harmonic transition-state theory on RPBE//rev-vdW-DF2 predicts that the reaction SiH3N(CH3)2* → N(CH3)2* + SiH3* on Si-terminated PtSi(011) (axes b < a < c) precovered with 3.8 N(CH3)2 per nm² (surface cell area 1.58 nm²) (remark: any barrier to entering the layer is left out; may be too fast, as any rise to the separated fragments isn't counted) has a base-10 logarithm of the reaction probability per incident gas molecule at 300 °C, if not blocked by the layer of -24.7.
harmonic transition-state theory on RPBE//rev-vdW-DF2 predicts that the W(CH<sub>3</sub>)<sub>6</sub>* → W(CH<sub>2</sub>)(CH<sub>3</sub>)<sub>5</sub>* + H* step on Si-terminated t-WSi<sub>2</sub>(112) at a CH<sub>3</sub> precoverage of 4.8 nm⁻² (surface cell area 1.24 nm²) (remark: a lower path, on which other bonds change too, may exist; may be too fast, as any rise to the separated fragments isn't counted) has a base-10 logarithm of the reaction probability per incident gas molecule at 300 °C, if not blocked by the layer of -30.2.
harmonic transition-state theory on rev-vdW-DF2 gives the reaction NiCp(NO)* → Ni(cyclo[CCHCHCHCH])(NO)* + H* on Al-terminated NiAl(100) (remark: this method missed its lab check on barriers; it probably has a faster way to split) a log10 of the reactive sticking coefficient at 300 °C of 0.0.
harmonic transition-state theory on optB88-vdW//rev-vdW-DF2 predicts that the Ta(CH<sub>3</sub>)<sub>3</sub>Cl<sub>2</sub>* → Ta(CH<sub>3</sub>)<sub>3</sub>Cl* + Cl* step on Si-terminated TaSi<sub>2</sub>(10-12) at a CH<sub>3</sub> precoverage of 6.5 nm⁻² (surface cell area 1.53 nm²) (remark: the same calculation in rev-vdW-DF2 missed its lab check on clean surfaces' barriers; the saddle has no imaginary mode on a rigid slab; the surface itself rearranges; the layer rearranges into a higher form than its reference, and a lower one may exist; may be too fast, as any rise to the separated fragments isn't counted) has a base-10 logarithm of the reaction probability per incident gas molecule at 300 °C, if not blocked by the layer of -21.5.
harmonic transition-state theory on r2SCAN+rVV10//rev-vdW-DF2 gives the elementary step SiH<sub>3</sub>N(CH<sub>3</sub>)<sub>2</sub>* ⟶ N(CH<sub>3</sub>)<sub>2</sub>* + SiH<sub>3</sub>* on CoSi<sub>2</sub>(111) (Si termination) precovered with 1.8 PF<sub>3</sub>/nm² (surface cell area 1.12 nm²) (remark: the same calculation in rev-vdW-DF2 missed its lab check on clean surfaces' barriers; a lower path may have been missed; any barrier to entering the layer is left out; may be too fast, as any rise to the separated fragments isn't counted) a base-10 logarithm of the reaction probability per incident gas molecule at 300 °C, if not blocked by the layer of -1.5.
harmonic transition-state theory on rev-vdW-DF2 gives CH<sub>3</sub>CH(CH<sub>3</sub>)OH* → CH<sub>3</sub>CH(CH<sub>2</sub>)OH* + H* on Ru(0001) with 1.3 2,3-dimethylbutadiene molecules per nm² preadsorbed (1.59 nm² cell, dmbd: 2,3-dimethylbutadiene) (remark: this method missed its lab check on clean surfaces' barriers; any barrier to entering the layer is left out; may be too fast, as any rise to the separated fragments isn't counted) a base-10 logarithm of the reaction probability per incident gas molecule at 300 °C, if not blocked by the layer of -3.1.
harmonic transition-state theory on RPBE//rev-vdW-DF2 gives the reaction Mo(PhMe)2* → Mo(PhMe)* + PhMe* on Mo(110) precovered with 1.1 PhMe per nm² (surface cell area 1.75 nm²) (remark: the barrier may be far too high, as the path may not begin at the reactant's lowest pose; the path may rise further; any barrier to entering the layer is left out; only an estimate, as no saddle converged; may be too fast, as any rise to the separated fragments isn't counted) a base-10 logarithm of the reaction probability per incident gas molecule at 300 °C, if not blocked by the layer of -16.6.
harmonic transition-state theory on RPBE//rev-vdW-DF2 predicts that the elementary step SiH<sub>3</sub>CH<sub>3</sub>* → SiH<sub>2</sub>CH<sub>3</sub>* + H* on CoSi(100) (Co/Si termination, CH<sub>2</sub>CHCH<sub>2</sub> precoverage 3.4 nm⁻²) (surface cell area 1.17 nm²) (remark: the barrier may be too high, as the path starts above the reactants' lowest state; the layer rearranges into a higher form than its reference, and a lower one may exist) has a base-10 logarithm of the reaction probability per incident gas molecule at 300 °C, if not blocked by the layer of -10.7.
harmonic transition-state theory on optB88-vdW//rev-vdW-DF2 predicts that the reaction chd* → cyclo[CH2CHCHCHCHCH]* + H* on Rh(111) precovered with 1.9 (MeCp) per nm² (1.57 nm² cell, chd: 1,3-cyclohexadiene) (remark: the same calculation in rev-vdW-DF2 missed its lab check on clean surfaces' barriers; any barrier to entering the layer is left out; the saddle is mainly another motion than the bond's breaking; may be too fast, as any rise to the separated fragments isn't counted) has a base-10 logarithm of the reaction probability per incident gas molecule at 300 °C, if not blocked by the layer of 0.0.
harmonic transition-state theory on rev-vdW-DF2 predicts that the surface reaction SiH<sub>3</sub>Cl_ad → SiH<sub>3</sub>_ad + Cl_ad on Si-terminated Mo<sub>3</sub>Si(110) in the presence of 17.0 coadsorbed O per nm² (surface cell area 1.35 nm²) (remark: this method missed its lab check on clean surfaces' barriers; the layer has a lower arrangement that the search missed; the barrier may be too high, as the path starts above the reactants' lowest state; the surface itself rearranges; counts from the reactant's rearranged layer; the top may be too high, as its layer is in a higher form than the reactant's; the search may have missed a lower arrangement of the layer; may include a further rebuilding of the surface) has a base-10 logarithm of the reaction probability per incident gas molecule at 300 °C, if not blocked by the layer of -26.5.
harmonic transition-state theory on RPBE//rev-vdW-DF2 gives the reaction H2* → 2 H* on Al-terminated Al3Ta(110) precovered with 8.6 Cl per nm² (1.4 nm² cell) (remark: the layer has a lower arrangement that the search missed; the surface itself rearranges; may include a further rebuilding of the surface; the saddle is mainly another motion than the bond's breaking) a base-10 logarithm of the reaction probability per incident gas molecule at 300 °C, if not blocked by the layer of -10.0.
harmonic transition-state theory on r2SCAN+rVV10//rev-vdW-DF2 gives the bond-breaking step Ir(CH<sub>2</sub>CHCH<sub>2</sub>)(CO)<sub>3</sub>* → Ir(CH<sub>2</sub>CHCH)(CO)<sub>3</sub>* + H* on hydrogen-precovered iridium (211), 5.5 H nm⁻² (surface cell area 1.82 nm²) (remark: the same calculation in rev-vdW-DF2 missed its lab check on clean surfaces' barriers; may be too fast, as any rise to the separated fragments isn't counted) a base-10 logarithm of the reaction probability per incident gas molecule at 300 °C, if not blocked by the layer of 0.0.
harmonic transition-state theory on optB88-vdW//rev-vdW-DF2 predicts that the reaction SiH3N(CH3)2* → N(CH3)2* + SiH3* on Si-terminated C54-TiSi2(111) precovered with 1.7 C6H6 per nm² (1.82 nm² cell) (remark: the same calculation in rev-vdW-DF2 missed its lab check on clean surfaces' barriers; the barrier may be too high, as the path starts above the reactants' lowest state; any barrier to entering the layer is left out; may be too fast, as any rise to the separated fragments isn't counted) has a base-10 logarithm of the reaction probability per incident gas molecule at 300 °C, if not blocked by the layer of -0.1.
harmonic transition-state theory on r2SCAN+rVV10//rev-vdW-DF2 predicts that the reaction CO* → C* + O* on Si-terminated NbSi2(10-12) precovered with 11.7 O per nm² (surface cell area 1.53 nm²) (remark: the same calculation in rev-vdW-DF2 missed its lab check on clean surfaces' barriers; the layer has a lower arrangement that the search missed; the surface itself rearranges; may include a further rebuilding of the surface; any barrier to entering the layer is left out) has a base-10 logarithm of the reaction probability per incident gas molecule at 300 °C, if not blocked by the layer of 0.0.
harmonic transition-state theory on optB88-vdW//rev-vdW-DF2 gives the reaction SiH<sub>3</sub>CH<sub>3</sub>* → CH<sub>3</sub>* + SiH<sub>3</sub>* on Si-terminated tetragonal MoSi<sub>2</sub>(112) precovered with 16.9 F per nm² (surface cell area 1.24 nm²) (remark: the same calculation in rev-vdW-DF2 missed its lab check on clean surfaces' barriers; the layer has a lower arrangement that the search missed; the surface itself rearranges; the layer rearranges into a higher form than its reference, and a lower one may exist; may include a further rebuilding of the surface) a base-10 logarithm of the reaction probability per incident gas molecule at 300 °C, if not blocked by the layer of -31.8.
harmonic transition-state theory on RPBE//rev-vdW-DF2 gives the Al(CH<sub>3</sub>)<sub>2</sub>Cl* → Al(CH<sub>3</sub>)<sub>2</sub>* + Cl* step on Al-terminated Al<sub>3</sub>Ti(110) at a CH<sub>3</sub>CH(CH<sub>3</sub>)O precoverage of 3.6 nm⁻² (surface cell area 1.4 nm²) (remark: the saddle has no imaginary mode on a rigid slab; the layer rearranges into a higher form than its reference, and a lower one may exist; any barrier to entering the layer is left out; may be too fast, as any rise to the separated fragments isn't counted) a base-10 logarithm of the reaction probability per incident gas molecule at 300 °C, if not blocked by the layer of -19.1.